First-principles data

MoAu4 (C2/m) (+2% biaxial strain in the (010) plane) was studied in DFT (PBEsol), where its cell volume per atom equals 16.8 A^3/atom.
α-silver gallium oxide (+2.25% biaxial strain in the (0001) plane) was studied in DFT (PBEsol), where its orientationally averaged effective hole mass (harmonic average) equals 0.880 m_e, its elastic strain energy equals 10.14 meV/atom and its mean in-plane stress (negative in compression) equals 6.106 GPa.